| crystal | case | functional | remark | reaction energy of the ligand's uptake [eV] |
|---|---|---|---|---|
| sixfold-coordinated site on the α-AlF3 (01-12) surface | reaction Al(dmae)2* + F* + Hdmae(g) → Al(dmae)3* + HF(g) (dmae = 2-dimethylaminoethoxide) at a top Al atom (originally bonded to 6 F), lateral cell area of 1.92 nm² | ωB97M-V//r2SCAN+rVV10 | not checked against measurements; a state may be metastable; crowded by its periodic images | 0.15 |
| clean m-ZrO2(-111) | reaction Zr(OiPr)3* + iPrOH(g) → Zr(OiPr)4* + H* (on O) at a top Zr atom (originally bonded to 6 O), lateral cell area of 1.33 nm² | rev-vdW-DF2//r2SCAN+rVV10 | not checked against measurements; a state may be metastable; crowded by its periodic images; the last uptake includes an O atom's return to its site | -0.86 |
| HfF4(100) with one added HfF4 unit | reaction Hf(OCH3)2* + F* + Si(CH3)3(OCH3)(g) → Hf(OCH3)3* + SiF(CH3)3(g) at the added Hf atom (originally bonded to 6 F), lateral cell area of 1.52 nm² | RPBE//r2SCAN+rVV10 | not checked against measurements | -0.55 |
| β-ZrF4(100) with one additional formula unit of ZrF4 | reaction Zr(NH2)3* + F* + NH3(g) → Zr(NH2)4* + HF(g) at the added Zr atom (originally bonded to 6 F), lateral cell area of 1.54 nm² | RPBE//r2SCAN+rVV10 | not checked against measurements; a state may be metastable | 1.44 |